First-principles data

Hf₂Zr₂CN₃ [P3̄m1], (112̄0) slab, 4.7 Å slab
functional: GGA-PBEsol
density of states within about 0.2 eV of the Fermi energy: 0.721 states/eV per atom

Janus PtSSe [P3m1], 2D sheet, layer count 1
functional: DFT-LDA
remark: doubtful
valence band maximum below the vacuum level: 6.5 eV

Pb₃S₂Se [P3̄m1]
functional: GGA-PBE
remark: doubtful
effective mass of electrons: 0.14 m_0

SnGe9Si2 [P3m1], neutral Ge-on-Si antisite (site 1 of 2), 36-atom cell, from the pure elements
functional: PET-MAD-S 1.6 (machine-learned potential)
defect formation energy: -0.1 eV

ZrPt intermetallic, (001)-oriented slab, thickness ≈ 8 Å
functional: GGA-PBE
electron work function: 4.1 eV

Y₂PBrCl₂ [Pmmm]
functional: MACE-MPA-0 (machine-learned potential)
shear modulus (VRH average): 27.20 GPa
aggregate Young's modulus Y (VRH): 69.24 GPa
highest Γ-point phonon frequency of the simulation cell: 243.7 cm-1
energy of mixing ΔE_mix (reference states: Y₂PCl₃ and Y₂PBr₃, both in space group P4/mmm): 0.120 meV per atom

A-type Y₂O₃, (112̄0) slab, 7.3 Å slab
functional: GGA-PBE
average distance from each atom to its closest neighbor: 2.167 Å
extent of the slab's atomic coordinates along the surface normal: 5.751 Å
closest atom–atom distance: 2.101 Å

platinum silicide PtSi, (100)-oriented slab, thickness of about 11 Å, with substitution of the outermost Si by Ge
functional: GGA-PBEsol
density of states within about 0.2 eV of the Fermi energy: 0.316 states/eV per atom